Calculated properties

Mg4ZnSe2Te3 in Cm / r2SCAN / mean distance between the magnesium site and the 4 closest atoms 2.717 Å
Mg2SnO4 in C2/m / r2SCAN / mean distance between the magnesium site and the 4 closest atoms 1.994 Å
Mg2Sn2P3Sb in C2 / r2SCAN / mean distance between the magnesium site and the 4 closest atoms 2.614 Å
Pb3Mg3S2Se4 in Cm / r2SCAN / mean distance between the magnesium site and the 4 closest atoms 2.568 Å
Mg6Zn4Se2TeS7 in Pm / r2SCAN / mean distance between the magnesium site and the 4 closest atoms 2.496 Å
MgZn3Se4 in Cm / HSE06 / mean distance between the magnesium site and the 4 closest atoms 2.547 Å
Cu2MgSiSSe3 in Cm / r2SCAN / mean distance between the magnesium site and the 4 closest atoms 2.556 Å
MgCd3SeTe3 in Cm / HSE06 / mean distance between the magnesium site and the 4 closest atoms 2.750 Å